[ωB97M-V//r2SCAN+rVV10] HCl adsorbate on the (110) face of fluorinated rutile SnO₂, 4.7 terminal F/nm² and 4.7 bridging F/nm², non-dissociative adsorption, θ = 0.78 nm⁻² (remark: not checked against measurements; depends on the slab's thickness): energy of adsorption, negative when adsorption is favorable = -0.31 eV